Relaxed structures from a DFT study of the aqueous cleavage of the Si-O bond of Si(OH)2F-OSi(OH)3 (a cluster model of SiO2) by H3PO4; 2 further explicit waters

They can include metastable forms and fragments. Learned potentials proposed many of the starting structures.

The reactants' complex (1 F, 12 H, 12 O, 1 P and 2 Si atoms, singlet), relaxed in B3LYP-D4 in a continuum of water:
28
pbc="F F F"
O -0.119 0.001 3.889
Si 0.308 0.119 2.326
O 0.003 -1.247 1.457
O 1.896 0.434 2.193
O -0.618 1.322 1.72
Si -1.079 2.023 0.332
O 0.15 2.633 -0.521
O -1.967 0.991 -0.557
F -1.993 3.279 0.725
O 1.431 -0.289 -2.807
P 2.057 -0.487 -1.405
O 3.515 -0.937 -1.82
O 1.395 -1.736 -0.721
O 2.029 0.713 -0.513
O -2.561 -1.366 0.599
O -1.037 0.208 -3.024
H 0.3 -0.666 4.453
H -0.941 -1.418 1.199
H 2.19 0.559 1.258
H 0.917 2.013 -0.639
H -2.292 0.147 -0.142
H 0.41 -0.094 -2.865
H 4.127 -1.084 -1.077
H 0.87 -1.56 0.122
H -3.258 -1.379 1.274
H -2.788 -2.076 -0.024
H -1.529 -0.589 -3.278
H -1.416 0.488 -2.156

The products' complex (1 F, 12 H, 12 O, 1 P and 2 Si atoms, singlet), relaxed in B3LYP-D4 in a continuum of water:
28
pbc="F F F"
O 2.713 1.037 2.685
Si 1.528 0.933 1.565
O 0.88 2.42 1.374
O 2.287 0.331 0.258
O 0.286 -0.053 2.01
Si -2.172 0.794 -0.153
O -1.226 2.067 -0.426
O -2.277 0.445 1.416
F -3.668 1.062 -0.647
O -1.02 -1.64 -3.175
P -0.511 -1.293 -1.73
O -0.409 -2.66 -0.999
O 0.74 -0.502 -1.816
O -1.682 -0.506 -1.036
O 0.459 -2.703 1.445
O 0.312 2.142 -2.516
H 2.517 1.461 3.533
H 0.093 2.473 0.789
H 1.738 0.012 -0.499
H -0.672 2.16 -1.272
H -1.396 0.26 1.836
H -1.845 -2.155 -3.233
H -0.07 -2.671 -0.04
H 0.648 1.225 -2.402
H -0.077 -3.269 2.025
H 1.362 -3.061 1.496
H 0.386 -1.028 1.871
H 1.076 2.719 -2.359

An intermediate (1 F, 12 H, 12 O, 1 P and 2 Si atoms, singlet), relaxed in B3LYP-D4 in a continuum of water:
28
pbc="F F F"
O -1.275 1.017 1.64
Si -1.635 -0.588 1.554
O -3.022 -0.967 2.321
O -0.446 -1.381 2.37
O -1.725 -0.974 -0.009
Si -0.778 -0.907 -1.378
O 0.142 -2.236 -1.821
O -0.728 0.592 -2.149
F -2.062 -1.421 -2.363
O 2.064 -0.886 1.563
P 2.072 -0.621 0.002
O 2.478 -1.983 -0.7
O 3.061 0.451 -0.295
O 0.623 -0.326 -0.405
O -0.429 2.507 -0.416
O 2.031 2.924 -0.185
H -1.266 1.456 2.505
H -0.54 1.827 -1.165
H -0.591 -2.303 2.635
H -0.278 -2.866 -2.425
H -1.419 0.722 -2.817
H 1.176 -1.158 1.923
H -0.732 2.032 0.412
H 1.696 -2.337 -1.214
H 0.607 2.698 -0.321
H 2.373 3.444 -0.929
H 2.475 2.033 -0.244
H -3.873 -0.75 1.911

An intermediate (1 F, 12 H, 12 O, 1 P and 2 Si atoms, singlet), relaxed in B3LYP-D4 in a continuum of water:
28
pbc="F F F"
O 0.052 2.424 -0.047
Si -0.726 1.876 1.257
O -1.196 3.102 2.233
O -2.05 1.035 0.704
O 0.19 0.955 2.223
Si 1.16 -0.376 2.236
O 2.692 -0.269 1.628
O 0.449 -1.846 2.613
F 1.693 -0.126 3.803
O -1.596 -1.021 -0.848
P -0.294 -1.722 -0.348
O -0.648 -2.938 0.567
O 0.361 -2.349 -1.602
O 0.581 -0.747 0.401
O -0.466 1.602 -2.508
O 0.819 -0.696 -3.521
H -0.128 2.072 -0.965
H -1.711 3.826 1.845
H -2.747 0.808 1.341
H 2.755 -0.405 0.671
H 0.503 -2.113 3.543
H -1.868 -0.228 -0.285
H -0.309 -2.743 1.5
H 1.77 -0.576 -3.68
H 0.01 0.819 -2.862
H -0.28 2.316 -3.137
H 0.541 -1.72 -2.387
H 0.446 -0.962 -4.379
